Simulation summary

titanium monoselenide (Pnma, orthorhombic) by GGA-PBE => density of electronic states g(E) within roughly 0.4 eV on either side of the Fermi level 0.652 states/eV per atom
C15 MgCu$_{2}$ by r²SCAN => density of electronic states g(E) within roughly 0.4 eV on either side of the Fermi level 0.398 states/eV per atom
WNbS$_{2}$Se$_{2}$ (P$\bar{6}$m2, hexagonal) by GFN1-xTB (tight binding) => density of electronic states g(E) within roughly 0.4 eV on either side of the Fermi level 0.585 states/eV per atom
magnesium tin nitride (P$\bar{6}$m2, hexagonal), neutral tin vacancy, periodic cell with 32 atoms by r²SCAN => density of electronic states g(E) within roughly 0.4 eV on either side of the Fermi level 0.534 states/eV per atom
TaMoN2 (Pmm2) by LDA => density of electronic states g(E) within roughly 0.4 eV on either side of the Fermi level 0.373 states/eV per atom
FeSe (P4/nmm), Cl substituting for Se, 25% Cl by LDA (remark: doubtful: the cells may be in different spin or electronic states, so their differences needn't come from the stated change) => density of electronic states g(E) within roughly 0.4 eV on either side of the Fermi level 0.834 states/eV per atom, spin polarization ratio near the Fermi energy 11.77 %, cell spin magnetic moment 9.413 Bohr magnetons, largest single-site spin moment (m$_{max}$) 2.233 Bohr magnetons
HfTiGe$_{2}$Si$_{2}$ (F222, orthorhombic), neutral silicon vacancy, periodic cell with 36 atoms by r²SCAN => density of electronic states g(E) within roughly 0.4 eV on either side of the Fermi level 0.408 states/eV per atom
PtSSe (P$\bar{3}$m1, trigonal), neutral hydrogen at an interstitial site, periodic cell with 24 atoms by LAK => density of electronic states g(E) within roughly 0.4 eV on either side of the Fermi level 0.167 states/eV per atom
Co$_{2}$NiRuSi$_{8}$ (Pmm2, orthorhombic) by GGA-PBEsol => density of electronic states g(E) within roughly 0.4 eV on either side of the Fermi level 0.368 states/eV per atom
B2 MgTl (Pm-3m) by r²SCAN => density of electronic states g(E) within roughly 0.4 eV on either side of the Fermi level 0.333 states/eV per atom
hcp copper (P6$_{3}$/mmc, hexagonal) by GGA-PBE => density of electronic states g(E) within roughly 0.4 eV on either side of the Fermi level 0.315 states/eV per atom
C14 zirconium dialuminide (P6$_{3}$/mmc, hexagonal) by WC => density of electronic states g(E) within roughly 0.4 eV on either side of the Fermi level 0.376 states/eV per atom
CoCuSi2 (Pmc21), Ni substituting for Co, 1 in 8 by GGA-PBEsol => density of electronic states g(E) within roughly 0.4 eV on either side of the Fermi level 0.316 states/eV per atom
YS (Immm) by LDA+SOC => density of electronic states g(E) within roughly 0.4 eV on either side of the Fermi level 0.426 states/eV per atom
TaRe (Cmmm) by r²SCAN => density of electronic states g(E) within roughly 0.4 eV on either side of the Fermi level 0.478 states/eV per atom
alpha-TiPt, neutral titanium antisite on the platinum site, periodic cell with 32 atoms by r2SCAN+SOC => density of electronic states g(E) within roughly 0.4 eV on either side of the Fermi level 0.862 states/eV per atom
ordered Hf$_{0.5}$Zr$_{0.5}$C (R$\bar{3}$m, rhombohedral), neutral hafnium vacancy, periodic cell with 28 atoms by GGA-PBEsol => density of electronic states g(E) within roughly 0.4 eV on either side of the Fermi level 0.294 states/eV per atom
WIr$_{3}$O$_{8}$ (R$\bar{3}$, rhombohedral) by r²SCAN => density of electronic states g(E) within roughly 0.4 eV on either side of the Fermi level 0.296 states/eV per atom
rock salt indium phosphide by GGA-PBEsol (remark: doubtful) => density of electronic states g(E) within roughly 0.4 eV on either side of the Fermi level 0.492 states/eV per atom
Ti$_{3}$MoSi$_{8}$ (C222, orthorhombic), neutral titanium vacancy (site 2 of 2), periodic cell with 36 atoms by GGA-PBE => density of electronic states g(E) within roughly 0.4 eV on either side of the Fermi level 0.365 states/eV per atom
PdAgCu$_{2}$ (P4/mmm, tetragonal), neutral copper antisite on the silver site, periodic cell with 32 atoms by GGA-PBE => density of electronic states g(E) within roughly 0.4 eV on either side of the Fermi level 0.310 states/eV per atom
ordered PdSe$_{1.25}$S$_{0.75}$ (R3, rhombohedral) by GGA-PBE (remark: doubtful: the average over energy may be far from the value at the Fermi level itself, and can even change the other way) => density of electronic states g(E) within roughly 0.4 eV on either side of the Fermi level 0.562 states/eV per atom
α-titanium trichloride, neutral native titanium interstitial, periodic cell with 32 atoms by PBE+D3(BJ) => density of electronic states g(E) within roughly 0.4 eV on either side of the Fermi level 0.549 states/eV per atom, spin polarization ratio near the Fermi energy 63.74 %, cell spin magnetic moment 7.999 Bohr magnetons, largest single-site spin moment (m$_{max}$) 0.955 Bohr magnetons
CsHg2 (Fd-3m), K substituting for Cs, 1 in 8 by optB88-vdW (remark: doubtful) => density of electronic states g(E) within roughly 0.4 eV on either side of the Fermi level 0.582 states/eV per atom
β-dichromium nitride, oxygen on the nitrogen site (site 1 of 2), on 1 of 9 sublattice sites by GGA-PBEsol => density of electronic states g(E) within roughly 0.4 eV on either side of the Fermi level 1.060 states/eV per atom
FePtNi (P1, triclinic) by GGA-PBE => density of electronic states g(E) within roughly 0.4 eV on either side of the Fermi level 0.978 states/eV per atom, spin polarization ratio near the Fermi energy -50.74 %, largest single-site spin moment (m$_{max}$) 2.928 Bohr magnetons
TiTaC2 (R-3m) by r²SCAN => density of electronic states g(E) within roughly 0.4 eV on either side of the Fermi level 0.270 states/eV per atom
Mo$_{4}$CoPtNi$_{2}$ (P4/mmm, tetragonal) by PBE+rVV10L => density of electronic states g(E) within roughly 0.4 eV on either side of the Fermi level 0.871 states/eV per atom, spin polarization ratio near the Fermi energy 7.80 %, largest single-site spin moment (m$_{max}$) 0.885 Bohr magnetons
TiPtCuAl$_{3}$ (Amm2, orthorhombic), zinc on the copper site, 25% Zn doping by MS2 => density of electronic states g(E) within roughly 0.4 eV on either side of the Fermi level 0.462 states/eV per atom
ordered TiGe$_{0.5}$Si$_{1.5}$ (C2, monoclinic), neutral silicon vacancy (next to 5 Si and 5 Ti), periodic cell with 36 atoms by GGA-PBE => density of electronic states g(E) within roughly 0.4 eV on either side of the Fermi level 0.463 states/eV per atom
Sn$_{4}$As$_{3}$ (R$\bar{3}$m, rhombohedral), cadmium on the tin site (3-fold site), on 1 of 16 sublattice sites by r²SCAN (remark: doubtful: the average over energy may be far from the value at the Fermi level itself, and can even change the other way) => density of electronic states g(E) within roughly 0.4 eV on either side of the Fermi level 0.333 states/eV per atom
Heusler MnCo$_{2}$Ge, vanadium on the manganese site, 25% V doping by optB86b-vdW => density of electronic states g(E) within roughly 0.4 eV on either side of the Fermi level 0.526 states/eV per atom, spin polarization ratio near the Fermi energy 40.62 %, cell spin magnetic moment 18.09 Bohr magnetons, largest single-site spin moment (m$_{max}$) 3.078 Bohr magnetons